First-principles data

DFT-r2SCAN gives hexagonal SnNi3 ((10-10) plane strained biaxially by +1.6%, remaining dimensions unchanged) a softest optical mode frequency at q = 0 (negative if unstable) of 98.54 cm^-1.
DFT-HSE06 predicts that AgNi4Sb (C2/m, no. 12) has a cell volume per atom of 13 Å3/atom.